DFT results

Calculations on Cr2Ti2O7 [C2/m] with r²SCAN+U shifted to the HSE06 gap yield a principal refractive index at 589 nm (axis inclined 36° to c) of 2.09, an index of refraction for b-polarized light (589 nm) of 2.15 and a refractive index at 589 nm for light polarized at 27° to a of 2.22.
With r²SCAN+rVV10 shifted to the HSE06 gap, we obtain for KTlHgSnTe4 [I222] a n (E ∥ a, λ = 589 nm) of 4.76, an index of refraction for b-polarized light (589 nm) of 3.23 and a refractive index at 589 nm for light polarized along c of 3.70.